Computed values

Q: What does PBEsol give for tetragonal V8Pt in I4/mmm, no. 139?
A: The volume is 13.1 Å³ per atom.

Task: estimate the rev-vdW-DF2 result for the (101) surface of Ta5Nb4Pd in P4/mmm (12.8 Å film).
Answer: calculated band gap 0.00 eV

Task: estimate the PBEsol result for a neutral missing La atom (VLa) in hexagonal La3HfSb5 in P63/mcm, no. 193 (36 atoms per supercell).
Answer: density of states within about 0.4 eV of the Fermi level 0.427 states/eV per atom

Task: estimate the r2SCAN+D3(BJ)-ATM result for Ta substituting for Sc in Sc2BiSe in R-3m (1 in 14).
Answer: density of states within about 0.4 eV of the Fermi level 0.420 states/eV per atom

Q: What does SG4 give for tetragonal ordered CaCd0.5Hg0.5Ge in P-4m2, no. 115?
A: The volume is 23.2 Å³ per atom.

Task: estimate the r2SCAN+SOC result for neutral interstitial B (B_i) in rhombohedral Ti2InN in R3m, no. 160 (28 atoms per supercell).
Answer: density of states within about 0.4 eV of the Fermi level 0.495 states/eV per atom

Task: estimate the r²SCAN result for a neutral missing Sn atom (VSn) (site 1 of 3) in tetragonal ordered Sn0.6Ge0.4 in I-4m2, no. 119 (tin-rich, 30 atoms/cell).
Answer: formation energy 2.16 eV

Task: estimate the r²SCAN result for the monoclinic CoAuCu4Sn6(100) surface in C2/m, no. 12 (12.5 Å thin film).
Answer: density of states within about 0.2 eV of the Fermi level 0.526 states/eV per atom

Q: What does optB88-vdW give for tetragonal SrCa8Mg4 in I4/mmm, no. 139 (remark: doubtful: it includes the strain energy of another functional's geometry)?
A: The formation energy is -0.03 eV per atom.

Task: estimate the r²SCAN result for the tetragonal U2PtC2(110) surface in I4/mmm, no. 139 (9.8 Å thin film).
Answer: work function 2.83 eV

Task: estimate the r2SCAN+D3(BJ) result for Si replacing Ga (SiGa) in beta-gallium monosulfide in P63/mmc, no. 194 (1 out of 16).
Answer: lattice constant a 3.578 Å, lattice constant c 15.40 Å, mean distance from the doped site to its 4 nearest neighbours 2.254 Å and change in volume per atom -0.756 %

Q: What does GAM give for a neutral missing Ta atom (VTa) in a sheet of Ta2MoS5Se (36 atoms per supercell) (remark: doubtful)?
A: The work function is 5.61 eV.